First-principles data

dimolybdenum nitride (I4_1/amd), point defect Ni_i
functional: RPBE on r2SCAN geometries
remark: not checked against measurements; the host's order may not be its lowest; the perfect host can distort, which makes this less sure; the ideal crystal is unstable in this method; a lower, rearranged form of the interstitial may be missing
dissolution energy of Ni, referenced to bulk Ni: 2.17 eV

ligand-exchange pathway from Co(CH2CHCH2)(CO)3 + AlH3 to CoH(CO)3 + AlH2(CH2CHCH2) in the gas phase
functional: r2SCAN-D4//ωB97X-D3(BJ)
remark: not checked against measurements
reaction enthalpy ΔHr (298 K): 62.0 kJ mol⁻¹

Ru(dmbd)(CO)3 adsorbed on Ru(10-15), dmbd: 2,3-dimethylbutadiene
functional: detailed balance with unit sticking on optB88-vdW//rev-vdW-DF2
remark: the same calculation in rev-vdW-DF2 missed its lab check on binding energies
log10(k_des/s⁻¹) at 200 °C: -20.0
log10(k_des/s⁻¹) at 300 °C: -12.8
log10(k_des/s⁻¹) at 400 °C: -7.8

second intermediate in the aqueous cleavage of the Si-N bond of Si(OSiH3)(NH2)2-NHSiH3 (a cluster model of silicon oxynitride) by F⁻, 3 further explicit waters, etchant at 1 mol/L, associative path; at this point: adduct
functional: ωB97M-V/SMD//B3LYP-D4
Si(central)–N(leaving) Wiberg index: 0.41
partial charge on the central Si from IAO population analysis: 1.79 e
net atomic charge of the leaving N from IAO population analysis: -0.96 e
Wiberg index of the Si–F bond just formed: 0.48

aqueous conversion of [WF6]⁻ (octahedral, doublet) to [WF6(H2O)]⁻ (pentagonal bipyramidal, doublet), balanced with H2O(l)
functional: LC-ωPBE-D3(BJ)/SMD//B3LYP-D4 with no outer waters
remark: not checked against measurements
Gibbs energy change under standard-state conditions at 25 °C: 40.3 kJ mol⁻¹

interstitial O near the interfaces of the HfO2/SiO2/Si(001) structure, within the amorphous SiO2 layer, 1.1 Å from its boundary with the upper (001) face of Si (interface 1), q = 0: bound to 2 Si, q = -2: bound to 2 Si
functional: HSE06 hybrid DFT
remark: one site in one model; the defect moves or rebonds away from this site; not converged with the cell's size; its depth differs with its charge; this method missed its lab check
spacing of the (q/q−1) and (q+1/q) charge transition levels, U_eff = ε(q/q−1) − ε(q+1/q), at q = -1: -8.92 eV

amorphous InGaZnO4, Ga atom (bonded to 5 O at 1.85 to 2.12 Å), defect-free, quenched sample 3
functional: LAK on r2SCAN geometries
remark: such values missed their lab check; a learned potential made the glass
quadrupole interaction constant C_Q of the ⁷¹Ga nucleus: 16.8 MHz

the reaction Mo((CH3)3CN)2(N(CH3)2)2(g) + 2 SiH3CH3(g) → MoSi2(s) + 2 CH3C(CH2)CH3(g) + 2 CH3NCH2(g) + 2 HCN(g) + 7 H2(g)
functional: optB88-vdW//rev-vdW-DF2
remark: this method missed its lab check, putting depositions too far uphill
ΔEel for the reaction: 6.84 eV
free energy change of the reaction at 200 °C, 1 bar of each gas: -0.80 eV
free energy change of the reaction at 300 °C, 1 bar of each gas: -2.12 eV
free energy change of the reaction at 400 °C, 1 bar of each gas: -3.46 eV

gas-phase dissociative electron attachment e⁻ + SiCl2(NMe2)2 → SiCl(NMe2)2⁻ + Cl
functional: r2SCAN-D4//ωB97X-D3(BJ)
remark: not checked against measurements
reaction threshold energy from thermochemistry at 0 K: 3.33 eV

SiMe3(OMe) adsorbed on fluorinated monoclinic HfO2(-111), with 18.3 F per nm², molecular adsorption, coverage 0.76 nm⁻²
functional: r2SCAN+rVV10
remark: not checked against measurements; the surface is metastable, as it has a lower form; a bond of the surface opens
E_slab+ads − E_slab − E_ads,free: -1.20 eV

N2/h-BN (single molecule, free-standing monolayer, vacancy of one N and its three neighbours, 6 rim atoms replaced by O), at the bottom of the physisorption potential well
functional: HSE06-D3(BJ) on r2SCAN+rVV10 geometries
calculated Γ–Γ electronic gap with 68 membrane atoms per supercell: 5.86 eV

4H-silicon carbide (P6_3mc), B_C–F_i pair, 4H polytype, charge +1, spin 1/2, on the quasi-cubic site of C, about Cs symmetry, nucleus: Si with 3 C at 1.84 to 1.87 Å and 1 B at 2.08 Å, 2.08 Å from the atom with the most spin
functional: r2SCAN on HSE06 geometries
remark: the isotropic part lacks core polarization
Fermi-contact hyperfine coupling a for silicon-29: -41.1 MHz
b(²⁹Si) (A∥ = a + 2b): -27.2 MHz

In-Ga-Zn oxide (amorphous, 2:2:1 metal atomic ratio), O atom (bonded to 2 In and 1 Ga at 1.84 to 2.26 Å), pristine, quenched model 3
functional: r2SCAN with semicore states
remark: such values missed their lab check; a learned potential made the glass
¹⁷O QCC (C_Q): 4.62 MHz

bare (110)-oriented Mo, band of the antisymmetric deformation of CH3 bonded to C (2 modes per cell) at the reacting site after the step EtSH → SEt* + H* (EtSH dissociates at a bond to H), A_cell = 1.1 nm²
functional: r2SCAN+rVV10
remark: not checked against measurements; the product may have lower forms
out-of-plane IR intensity per cell: 2.4 km/mol

HZO (Cmmm), point defect As_Hf, μi = μi(pure element) for every species
functional: HSE06 hybrid DFT
remark: a hybrid suits this metal reservoir poorly; not checked against measurements
defect formation enthalpy with the Fermi energy at midgap: 8.46 eV
lowest-formation-energy charge state at midgap: 1 e
E_f(q = +1, EF = E_VBM): 5.80 eV
E_f(q = -1, EF = E_VBM): 11.32 eV

single Ir adatom at an Sn-substituted A-type step of Ir(111), with every second edge atom replaced by Sn
functional: transition-state theory on PBEsol with r2SCAN+rVV10's prefactor
remark: the same calculation in r2SCAN+rVV10 missed its lab check on barriers; the adatom is metastable, as it's lower once it enters or rearranges the surface; the added element's arrangement is assumed
per-path rate constant for adatom hopping on the terrace at 25 °C: 740000 s⁻¹
per-path rate constant for adatom hopping on the terrace at 100 °C: 1.5e+07 s⁻¹
per-path rate constant for adatom hopping on the terrace at 250 °C: 4.6e+08 s⁻¹
per-path rate constant for adatom hopping on the terrace at 400 °C: 3.1e+09 s⁻¹

(0001)-oriented α-Al2O3 with a hydroxylated surface, 15.3 bridge-bonded OH per nm², reaction O-MoF5* + H2O → O-MoF4(OH)* + HF (co-reactant's ligand exchange; following O-H* + MoF6 → O-MoF5* + HF; the grafted Mo is bonded to one O of the surface), lateral cell area of 1.37 nm²
functional: rev-vdW-DF2//r2SCAN+rVV10
remark: not checked against measurements; other bonds change too
net reaction energy including product desorption, from separated reactants to separated products: -0.47 eV
energy needed to release the adsorbed product into the gas phase: 0.15 eV

the aqueous equilibrium [TeO(OH)5]⁻ ⇌ [TeO2(OH)4]²⁻ + H⁺
functional: PBE0-D3(BJ)/SMD//B3LYP-D4 with no outer waters and a literature proton hydration energy
remark: the same calculation in ωB97M-V/SMD missed its lab check; the method's mean absolute error on like measurements is 4.1 log units
acid dissociation constant (pKa) at 25 °C: 17.0

elementary step SiHBr* + * → SiH* + Br* on tetragonal WSi2(112) with Si termination
functional: RPBE//rev-vdW-DF2
remark: not checked against measurements; the surface itself rearranges
reaction energy E_rxn, non-interacting separate adsorbates: -0.35 eV

gas-phase electron-impact dissociative ionization IrFCl + e⁻ → F⁺ + IrCl + 2e⁻
functional: ωB97M-V//ωB97X-D3(BJ)
remark: not checked against measurements
reaction threshold energy from thermochemistry at 0 K: 22.05 eV

tugarinovite (molybdenum dioxide)
functional: rev-vdW-DF2
remark: not checked against measurements
formation energy: -2.09 eV/atom
measured: formation enthalpy -590 kJ/mol (monoclinic, 298 K)

H occupying one O site in a stack of orthorhombic-phase Hf0.5Zr0.5O2 between (111)-oriented TiN electrodes, N = 6.3×10¹³ cm⁻², 0.9 Å from the electrode's outermost plane at interface 1, site with 3 Ti and 1 Zr bonds
functional: r2SCAN meta-GGA
remark: one site in one model; far spins add noise; not checked against measurements
formation energy with EF at the electrode Fermi level, relative to H2 and O2 molecules: 4.99 eV

one Ni atom on free-standing monolayer 1H-TaS2 with one S vacancy in the upper face, at the transition state for passing through
functional: rev-vdW-DF2
sheet distortion energy (E_dist): 1.77 eV

reaction CH4(g) → CH3(g) + H(g)
functional: PBE0-D3(BJ)//ωB97X-D3(BJ)
remark: not checked against measurements
D_0: 4.33 eV

isolated system of one neutral nickel atom and one neutral rhenium atom, lowest electronic state found, unrestricted calculation
functional: scalar-relativistic r2SCAN
net unpaired electron count at an internuclear distance of 0.8 Å: 3
net unpaired electron count at an internuclear distance of 0.9 Å: 3
net unpaired electron count at an internuclear distance of 1 Å: 3
net unpaired electron count at an internuclear distance of 1.1 Å: 3
net unpaired electron count at an internuclear distance of 1.2 Å: 3
net unpaired electron count at an internuclear distance of 1.3 Å: 3

H-free amorphous silicon oxycarbide with 9 at.% C (Si42C10O64 model), reaction Si-C + H2O → Si-OH + H-C of one molecule with one Si-C bond, for a single site chosen for its low-energy transition state, bond length 2.05 Å, the Si under attack bound to 2 O and 2 C and the departing C to 4 Si, Si–C–Si angles to the bond 100°, 101° and 113°
functional: transition-state theory on r2SCAN+rVV10
remark: not checked against measurements; the glass is a bond-switching model; no tunnelling or back reaction
log₁₀ A (pre-exponential factor A in s⁻¹, with zero-point correction, 900 °C): 10.5

gas-phase dissociative electron attachment e⁻ + TaPhF4 → TaF4 + Ph⁻
functional: ωB97M-V//ωB97X-D3(BJ)
remark: not checked against measurements
reaction threshold energy from thermochemistry at 0 K: 2.39 eV

α-cristobalite SiO2(101) with 4.9 Q3 silanols (single Si-OH) per nm², reaction O-Hf(C5H5)(NMe2)2* + H2 → O-HfH(C5H5)(NMe2)* + HNMe2 (co-reactant's ligand exchange; following O-H* + HfCp(NMe2)3 → O-Hf(C5H5)(NMe2)2* + HNMe2; the grafted Hf is bonded to one O of the surface), lateral cell area of 1.63 nm²
functional: RPBE//r2SCAN+rVV10
remark: not checked against measurements; other bonds change too
net reaction energy including product desorption, from separated reactants to separated products: 0.42 eV
E(adsorbed products) − E(separated reactants), before desorption: 0.50 eV
energy needed to release the adsorbed product into the gas phase: -0.08 eV

gas-phase reaction AlH2(NHMe) → AlH3 + HN=CH2
functional: ωB97M(2)//PBE0-D3(BJ)
remark: not checked against measurements; the saddle lies below the separated products
Δ‡H at 298 K (one step): 166.2 kJ mol⁻¹

gas-phase reaction Pt(CH2CHCH2)2 → Pt + CH2CHCH2CH2CHCH2
functional: transition-state theory on ωB97M(2)//PBE0-D3(BJ) with Lindemann falloff
remark: the same calculation in ωB97M-V missed its lab check on main-group rates; the saddle lies below the separated products; spin-orbit coupling is treated only roughly; a ground state's spin is unsure; the products need a change of spin
log10(k_max / s⁻¹) at 300 °C in 100 Pa N2, with k_max an upper bound on the rate constant: -16.8

Fe(C6H4O2)(H2O)4⁺ (aq), octahedral, sextet, ligand bound by 2 phenolic O; ligand, in any protonation state: catecholate
functional: B3LYP-D4/C-PCM with no outer waters
remark: a ligand is largely a radical, so the oxidation state is only formal
bond length from Fe to the ligand's phenolic O: 2.037 Å
minimum Fe–O(H2O) bond distance: 2.131 angstrom
length of the longest iron–water bond: 2.177 angstrom

LaF3 (0001) surface, reaction La* + 3 F* + 2 Si(CH3)3(OCH3)(g) → La vacancy + LaF(OCH3)2(g) + 2 SiF(CH3)3(g) at a top La atom (originally bonded to 9 F), A = 1.33 nm² per surface cell
functional: ωB97M-V//r2SCAN+rVV10
remark: r2SCAN+rVV10 missed its lab check on which materials etch
energy change of the overall reaction per etched atom: 6.76 eV